Computed values

When Sr substituting for Ba in BaHgPb [C2/m] (12.5% Sr) is calculated with GGA-PBEsol, the lattice constant a is 11.98 Å, the lattice constant b is 5.224 Å, the lattice constant c is 8.373 Å, the mean distance from the doped site to its 16 nearest neighbours is 3.820 Å and the change in volume per atom is -0.879 %.
We ran r²SCAN+rVV10 on a $\mathrm{I_{Te}}$ center in ordered GeS$_{0.25}$Se$_{0.5}$Te$_{0.25}$ [Pm, no. 6] (sublattice concentration 1/4) and found that its lattice constant a is 4.583 Å, its lattice constant b is 3.816 Å, its lattice constant c is 10.99 Å, its mean distance from the doped site to its 3 nearest neighbours is 3.025 Å and its change in volume per atom is -0.491 %.
We ran DFT-LDA on PtZnSi$_2$ [P-3m1, no. 164] and found that its lattice constant a is 3.853 Å, its lattice constant c is 4.972 Å, its density is 8.225 g/cm³, its mean distance to the nearest neighbour is 2.463 Å and its mean distance from Zn to its 8 nearest neighbours is 2.612 Å.
When a $\mathrm{Al_{Zn}}$ center (site 2 of 2) in MgZn$_2$O$_3$ [R3, no. 146] (sublattice concentration 1/8) is calculated with r2SCAN meta-GGA, the lattice constant a is 5.637 Å, the lattice constant c is 15.51 Å, the mean distance from the doped site to its 4 nearest neighbours is 1.795 Å and the change in volume per atom is 0.090 %.
We ran r2SCAN meta-GGA on ordered ZrTa$_{0.5}$Nb$_{0.5}$N$_2$ [Pmm2, no. 25] and found that its lattice constant a is 3.065 Å, its lattice constant b is 5.533 Å and its lattice constant c is 5.331 Å.
We ran GGA-PBE on a $\mathrm{Co_{Pt}}$ center in L12 PtNi$_3$ (sublattice concentration 1/8) and found that its lattice constant a is 3.637 Å, its mean distance from the doped site to its 12 nearest neighbours is 2.523 Å and its change in volume per atom is -1.265 %.
When W substituting for Ta in TiTaNbC3 [I4mm] (1 in 5) is calculated with DFT-LDA, the lattice constant a is 3.093 Å, the lattice constant c is 13.11 Å, the mean distance from the doped site to its 6 nearest neighbours is 2.175 Å and the change in volume per atom is -0.544 %.
When a $\mathrm{I_{Te}}$ center (3-fold site) in a sheet of GeBi$_2$Te$_4$ (sublattice concentration 1/16) is calculated with GGA-PBE, the lattice constant a is 4.405 Å, the height between the outermost atoms is 11.13 Å, the mean distance from the doped site to its 3 nearest neighbours is 3.294 Å and the change in area per atom is 1.892 %.
When F substituting for O (next to 2 Si) in GeSiN2O [Cm] (1 in 6) is calculated with GGA-PBEsol, the lattice constant a is 5.671 Å, the lattice constant b is 9.171 Å, the lattice constant c is 5.021 Å, the mean distance from the doped site to its 2 nearest neighbours is 1.820 Å and the change in volume per atom is 1.860 %.
We ran GGA-PBE on a $\mathrm{Al_{Nb}}$ center in NbC (niobium(IV) carbide) [F-43m, no. 216] (sublattice concentration 1/16) and found that its lattice constant a is 4.826 Å, its mean distance from the doped site to its 4 nearest neighbours is 2.051 Å and its change in volume per atom is -0.697 %.
When ZnO [F-43m] is calculated with GGA-PBEsol, the lattice constant a is 4.551 Å, the density is 5.734 g/cm³, the mean distance to the nearest neighbour is 1.971 Å and the shortest distance between two atoms is 1.971 Å. Experiment gives it a = 4.47 Å (zinc-blende). Experiment gives ZnO (zincite, P63mc) a density of 5.61 g/cm³.
When In3GaAlAs5 [R3m] is calculated with GGA-PBEsol, the lattice constant a is 4.189 Å, the lattice constant c is 51.37 Å, the density is 5.207 g/cm³, the mean distance to the nearest neighbour is 2.525 Å and the shortest distance between two atoms is 2.449 Å.
When a $\mathrm{Al_{Pb}}$ center in Au$_2$PbP$_2$ [Cmcm, no. 63] (x_Al = 16.7%) is calculated with GGA-PBE, the lattice constant a is 3.282 Å, the lattice constant b is 11.50 Å, the lattice constant c is 11.32 Å, the mean distance from the doped site to its 9 nearest neighbours is 3.125 Å and the change in volume per atom is -1.380 %.
We ran r2SCAN meta-GGA on NiAl$_5$ [P2/m, no. 10] and found that its lattice constant a is 4.734 Å, its lattice constant b is 2.803 Å, its lattice constant c is 6.554 Å, its density is 3.698 g/cm³, its mean distance to the nearest neighbour is 2.631 Å and its β of the conventional cell is 90.74 °.
When IrPt$_4$ [I4/m, no. 87] is calculated with GGA-PBE, the lattice constant a is 6.243 Å, the lattice constant c is 3.945 Å, the density is 21.00 g/cm³, the mean distance to the nearest neighbour is 2.776 Å and the shortest distance between two atoms is 2.774 Å.
When a $\mathrm{O_{As}}$ center (site 4 of 4) in Al$_3$BAs$_4$ [P3m1, no. 156] (sublattice concentration 1/16) is calculated with GGA-PBEsol, the lattice constant a is 3.787 Å, the lattice constant c is 12.65 Å, the mean distance from the doped site to its 4 nearest neighbours is 2.049 Å and the change in volume per atom is -4.358 %.
When a $\mathrm{Zn_{Au}}$ center in Cd$_2$AuAg [Fm-3m, no. 225] (x_Zn = 12.5%) is calculated with DFT-LDA, the lattice constant a is 6.532 Å, the mean distance from the doped site to its 8 nearest neighbours is 2.811 Å and the change in volume per atom is -0.352 %.
When a $\mathrm{Te_{As}}$ center (site 3 of 3) in Al$_6$PAs$_3$Sb$_2$ [P1, no. 1] (sublattice concentration 1/9) is calculated with GGA-PBE, the lattice constant a is 4.165 Å, the lattice constant b is 8.338 Å, the lattice constant c is 9.255 Å, the mean distance from the doped site to its 4 nearest neighbours is 2.758 Å and the change in volume per atom is 1.345 %.
When an ultrathin sheet of TiSSe is calculated with GGA-PBEsol, the lattice constant a is 3.408 Å and the height between the outermost atoms is 2.967 Å.
We ran GGA-PBE on Al substituting for Ni in FePt2Ni [P4/mmm] (12.5% Al) and found that its lattice constant a is 2.732 Å, its lattice constant c is 7.372 Å, its mean distance from the doped site to its 12 nearest neighbours is 2.703 Å and its change in volume per atom is 0.440 %.
We ran GGA-PBE on a slab model of the (010) surface of TiAl$_2$ (film thickness ~12 Å) and found that its lattice constant a is 3.933 Å, its lattice constant b is 4.006 Å, its mean distance to the nearest neighbour is 2.728 Å and its height between the outermost atoms is 10.32 Å.
When ordered Ge$_{1.5}$Si$_{1.5}$N$_4$ [R-3m, no. 166] is calculated with r2SCAN meta-GGA, the lattice constant a is 5.645 Å and the lattice constant c is 13.82 Å.
When NiHfO$_3$ [R-3, no. 148] is calculated with GGA-PBE, the lattice constant a is 5.341 Å and the lattice constant c is 13.99 Å.
We ran GGA-PBEsol on Br substituting for Se (site 5 of 5) in TeSe5 [P1] (10% Br) and found that its lattice constant a is 4.128 Å, its lattice constant b is 6.586 Å, its lattice constant c is 6.776 Å, its mean distance from the doped site to its 2 nearest neighbours is 2.914 Å and its change in volume per atom is 2.234 %.
We ran GGA-PBE on a $\mathrm{Sb_{S}}$ center in ordered CdS$_{0.75}$Se$_{0.25}$ [P-43m, no. 215] (sublattice concentration 1/12) and found that its lattice constant a is 6.043 Å, its mean distance from the doped site to its 4 nearest neighbours is 2.780 Å and its change in volume per atom is 2.051 %.
When Bi substituting for Sr in Sr2TiTaO6 [P4/mmm] (25% Bi) is calculated with r2SCAN meta-GGA, the lattice constant a is 4.002 Å, the lattice constant c is 8.002 Å, the mean distance from the doped site to its 12 nearest neighbours is 2.828 Å and the change in volume per atom is 1.283 %.
We ran GGA-PBEsol on a $\mathrm{Mn_{W}}$ center in WRe [Cmmm, no. 65] (x_Mn = 6.25%) and found that its lattice constant a is 3.106 Å, its lattice constant b is 4.420 Å, its lattice constant c is 4.393 Å, its mean distance from the doped site to its 8 nearest neighbours is 2.686 Å and its change in volume per atom is -0.665 %.
When a $\mathrm{Al_{Cd}}$ center (next to 4 S) in ordered Cd$_{0.5}$Zn$_{0.5}$S$_{0.75}$Se$_{0.25}$ [Cm, no. 8] (sublattice concentration 1/8) is calculated with GGA-PBEsol, the lattice constant a is 14.81 Å, the lattice constant b is 3.990 Å, the lattice constant c is 6.900 Å, the mean distance from the doped site to its 4 nearest neighbours is 2.302 Å and the change in volume per atom is -0.407 %.
We ran GGA-PBE on a $\mathrm{Ga_{Al}}$ center (site 2 of 5) in WCrAl$_{10}$ [P312, no. 149] (sublattice concentration 1/30) and found that its lattice constant a is 4.878 Å, its lattice constant c is 8.818 Å, its mean distance from the doped site to its 12 nearest neighbours is 2.805 Å and its change in volume per atom is 0.129 %.
We ran GGA-PBE on β-diniobium nitride [P-31m, no. 162] and found that its lattice constant a is 5.307 Å, its lattice constant c is 4.994 Å, its density is 8.172 g/cm³, its mean distance to the nearest neighbour is 2.164 Å and its mean distance from Nb to its 3 nearest neighbours is 2.167 Å. Experimentally, it has a = 5.267, c = 4.988 Å (β). Experimentally, Nb2N (β, hexagonal close-packed, P63/mmc) has a density of 8.32 g/cm³.
We ran r2SCAN meta-GGA on NbO (niobium monoxide) [Pm-3m, no. 221] and found that its lattice constant a is 4.217 Å. In experiments on NbO (Pm-3m), a = 4.211 Å (cubic).
When fluorite-type strontium chloride is calculated with r2SCAN meta-GGA, the lattice constant a is 6.997 Å. In experiments on it, a = 6.98 Å (C1 (fluorite or antifluorite type)).